{"formula": "ordered In0.75Ga0.25P", "sg": "Amm2, #38", "xc": "r²SCAN", "lowest optical phonon at the zone centre (negative if imaginary) [cm⁻¹]": 55.61}
{"formula": "Sn4C3Ge", "sg": "Pmm2, #25", "xc": "LDA", "lowest optical phonon at the zone centre (negative if imaginary) [cm⁻¹]": -41.64}
{"formula": "Al4TeSeS2", "sg": "P3m1, #156", "case": "+1.5% biaxial (0001) strain at constant perpendicular cell length", "xc": "PBE+D3(BJ)", "lowest optical phonon at the zone centre (negative if imaginary) [cm⁻¹]": 23.73}
{"formula": "ordered W0.5Mo0.5N", "sg": "P6_3/mmc, #194", "xc": "PET-OMat-S (machine-learned potential)", "lowest optical phonon at the zone centre (negative if imaginary) [cm⁻¹]": 96.81}
{"formula": "In4PAs2Sb", "sg": "Pmm2, #25", "xc": "GFN1-xTB (tight binding)", "lowest optical phonon at the zone centre (negative if imaginary) [cm⁻¹]": -29.49}
{"formula": "AlAg", "sg": "Pmmn, #59", "case": "(010) plane strained biaxially by +1.2%", "xc": "EAM (force field)", "remark": "doubtful: it relaxed to a cell whose proportions differ from the given one's by over 8%", "lowest optical phonon at the zone centre (negative if imaginary) [cm⁻¹]": 87.88}
{"formula": "SnPbK2I6", "sg": "P4/mmm, #123", "xc": "PET-MAD-S 1.6 (machine-learned potential)", "lowest optical phonon at the zone centre (negative if imaginary) [cm⁻¹]": -51.80}
{"formula": "C", "case": "isolated sheet, under an in-plane biaxial strain of +0.8%", "xc": "GGA-PBEsol", "lowest optical phonon at the zone centre (negative if imaginary) [cm⁻¹]": 879.3}
{"formula": "SnHfS4", "sg": "P2/m, #10", "xc": "PBE+D3(BJ)", "lowest optical phonon at the zone centre (negative if imaginary) [cm⁻¹]": 42.59}
{"formula": "In2CuAgPt4", "sg": "P4/mmm, #123", "xc": "MACE-MPA-0 (machine-learned potential)", "lowest optical phonon at the zone centre (negative if imaginary) [cm⁻¹]": 62.55}
{"formula": "chalcopyrite AlCuSe2", "xc": "GGA-PBEsol", "lowest optical phonon at the zone centre (negative if imaginary) [cm⁻¹]": 62.22}
{"formula": "CSi2N4", "sg": "P21/m", "case": "+2% uniaxial strain along [010]", "xc": "MACE-MPA-0 (machine-learned potential)", "lowest optical phonon at the zone centre (negative if imaginary) [cm⁻¹]": -403.1}